Computed values

CH$_2$CHCH$_2$-precovered (6.3 nm⁻²), Si-terminated CoSi$_2$(111) with adsorbed SiH$_4$ (cell cross-section 1.12 nm^2) was studied in rev-vdW-DF2 (remark: the surface itself rearranges; the search may have missed a lower arrangement of the layer), where its net Bader charge on the adsorbate equals 0.00 e, its work function change on adsorption equals 0.03 eV and its highest harmonic wavenumber of the adsorbate equals 2187 cm-1.
the gas-phase dissociative electron attachment e⁻ + TeMe(SMe) → Te(SMe)⁻ + CH3 was studied in ωB97M-V//ωB97X-D3(BJ) (remark: not checked against measurements), where its thermochemical threshold energy at 0 K equals 0.22 eV.
substitutional Si_(1−x)In_x (Fd-3m, x = 3.12%, [In] = 1.5×10²¹ cm⁻³) (non-SOC calculation, ordered array of neutral impurities, host at its undoped r2SCAN lattice constants) was studied in HSE06 on r2SCAN geometries (remark: not checked against measurements), where its spectral weight kept by the unfolded band (at the Fermi surface) equals 64 %, its share of the band on In (at the Fermi surface) equals 13 % and its share of the band on the replaced atom before doping (at the Fermi surface) equals 3.1 %.
Ge on B's site in free-standing monolayer h-BN was studied in rev-vdW-DF2 (remark: the conduction band edge is a weakly bound state; such values missed their lab check), where its transition level below conduction band (+1/0) equals 4.28 eV and its transition level below conduction band (0/-1) equals 2.03 eV.
Within DFT-PBEsol, polar orthorhombic (space group No. 29) Hf$_{0.5}$Zr$_{0.5}$O$_2$ co-substituted with La (12.5% of cation sites) and Ge (6.25% of cation sites) plus compensating O-site vacancies (3.12% of O sites) (cell and ions relaxed to zero stress, single Hf$_{13}$Zr$_{13}$La$_4$Ge$_2$O$_{62}$ SQS cell, single-domain state, 1 along the long axis, 3 along P measured from the fluorite phase) (remark: not checked against measurements) is found to have an elastic constant C44 of 55 GPa, an elastic constant C55 of 46 GPa and an elastic constant C66 of 77 GPa.
An O atom (bonded to 2 Ga and 1 Zn; 2.77 Å from the defect) at interstitial H (charge -1; as H on metal; nearest metals Zn at 1.7 Å, In at 1.9 Å, Zn at 2.7 Å, Ga at 2.9 Å and Zn at 3.4 Å) in amorphous oxide with a metal composition of In:Ga:Zn = 1:1:2 was studied in LAK on r2SCAN geometries (remark: such values missed their lab check; a learned potential made the glass; usually not the lowest form at this charge; includes a lasting rearrangement of the glass), where its quadrupole coupling C_Q of ¹⁷O equals 5.37 MHz.
Within DFT-PBEsol, monoclinic (P21/c) ZrO$_2$ where Y and Si occupy 12.5% and 6.25% of the cation sites and compensating vacancies occupy 3.12% of the O sites (σ = 0, single SQS configuration, Zr$_{26}$Y$_4$Si$_2$O$_{62}$) (remark: not checked against measurements; the monoclinic phase is strongly distorted) is found to have an energy relative to the polar Pca21 phase of -15.3 meV per formula unit.
An O atom (bonded to 2 In and 1 Zn; to 2 In, 1 Ga and 1 Zn without the defect; 2.74 Å from the defect) at an O vacancy (charge +2; the missing O was bonded to 1 In, 1 Ga and 1 Zn; nearest metals Ga at 1.7 Å, Zn at 2.4 Å, In at 2.9 Å, Zn at 3.1 Å and In at 3.6 Å) in amorphous InGaZnO$_4$ quenched at 270 K/ps was studied in HSE06 on r2SCAN geometries (remark: such values missed their lab check; a learned potential made the glass; the structure isn't a minimum in HSE06), where its quadrupole coupling C_Q of ¹⁷O equals 5.54 MHz.
Within r2SCAN+rVV10, Hf$_{0.5}$Zr$_{0.5}$O$_2$, tetragonal, S.G. P42/nmc, 6.25% of cation sites occupied by Ge (σ = 0, single SQS configuration, Hf$_{15}$Zr$_{15}$Ge$_2$O$_{64}$) (remark: this method missed its lab check; the cell is held, and may deform if free; functionals disagree widely) is found to have a mean static permittivity (at fixed strain) of 53.2, a lowest principal static permittivity (at fixed strain) of 18.6, a middle principal static permittivity (at fixed strain) of 57.1 and a highest principal static permittivity (at fixed strain) of 84.0.
Within optB88-vdW//rev-vdW-DF2, the dissociation of adsorbed CH$_2$C(CH$_2$)O into adsorbed CH$_2$C(CH)O and H on Ru(10$\bar{1}$5) (remark: the same calculation in rev-vdW-DF2 missed its lab check) is found to have an activation barrier from the adsorbed reactant of 0.75 eV.
The reaction Ge2H5* → GeH* + GeH4(g) (elimination from an adsorbed fragment; the group's GeH3 leaves with one of its own H atoms) at the two atoms of one dimer (Si-Ge2H5 and Si-H) on 2×1-reconstructed Si(001), otherwise H-terminated (periodic surface cell, 2.36 nm²) was studied in RPBE//r2SCAN+rVV10 (remark: not checked against measurements; the saddle covers only part of the step), where its activation barrier (from the start of the path) equals 1.39 eV, its reverse barrier (from an intermediate) equals 0.22 eV and its overall barrier (largest rise from any state to a later one, desorption included) equals 1.55 eV.
Within hybrid DFT (HSE06), wurtzite Zn$_{0.67}$Mg$_{0.33}$O with yttrium substituted on 12.5% of cation sites and a compensating cation-vacancy concentration of 6.25% of cation sites (σ = 0, single SQS configuration, Zn$_{23}$Mg$_{16}$Y$_6$O$_{48}$) (remark: the same calculation in r2SCAN+rVV10 missed its lab check) is found to have an optical permittivity perpendicular to c of 3.30 and an optical permittivity along c of 3.33.